First-principles data

With r2SCAN+SOC, we obtain for MnPt5Sn (P4/mmm) a magnetocrystalline anisotropy K of 1.94 MJ/m³, a magnetocrystalline anisotropy (MCA) of 1.4 meV per magnetic atom, a μ₀H_K of 11 T, a magnetic hardness parameter of 3.61, a theoretical (BH)_max of 37 kJ/m³ and a total spin magnetisation (μ₀M_spin) of 0.43 T.
Calculations on TiGeF6 (Fm-3m) with r2SCAN+U yield a CBM effective mass of 21.00 m0.
Calculations on Ta<sub>2</sub>MoTe<sub>6</sub> (#12) with r2SCAN+rVV10 yield an elastic constant C<sub>11</sub> of 51.1 GPa, an elastic constant C<sub>12</sub> of 14.1 GPa, an elastic constant C<sub>13</sub> of 36.5 GPa, an elastic constant C<sub>22</sub> of 118 GPa, an elastic constant C<sub>23</sub> of 19.8 GPa and an elastic constant C<sub>33</sub> of 71.7 GPa.
Calculations on Ca<sub>2</sub>RhAgC (#123) with hybrid DFT (HSE06) yield a theoretical E<sub>g</sub> of 0.0 eV.
With r2SCAN+rVV10, we obtain for K<sub>2</sub>Pa<sub>2</sub>NpSe<sub>6</sub> (#12) an average net Bader charge per K atom of 0.81 e, an average net Bader charge per Pa atom of 2.00 e, an average net Bader charge per Np atom of 1.80 e and an average net Bader charge per Se atom of -1.24 e.
Calculations on troilite (FeS) (#190) with DFT (r2SCAN) yield a CBM effective mass of 6.90 m0.
Calculations on ErIrSn (#189) with DFT (r2SCAN) yield a plasma frequency of 3.51 eV, a v<sub>F</sub>,rms of 3.80 ×10⁵ m/s, a resistivity–mean free path product (ρλ) of 17.8 ×10⁻¹⁶ Ω m², a ħω_p,min of 2.95 eV, a max. plasma freq. of 4.43 eV and an electrical resistivity times electron mean free path (ρ·λ) for transport along the best axis of 11.1 ×10⁻¹⁶ Ω m².
Calculations on Ru<sub>5</sub>IrGa<sub>6</sub> (#71) with DFT (r2SCAN) yield an ε<sub>2</sub>^inter(0.5 eV) of 33, an ε<sub>2</sub>^inter(0.75 eV) of 11, an ε<sub>2</sub>^inter(1 eV) of 5.3, an ε<sub>2</sub>^inter(1.25 eV) of 2.9, an ε<sub>2</sub>^inter(1.5 eV) of 2.5 and an ε<sub>2</sub>^inter(2 eV) of 5.0.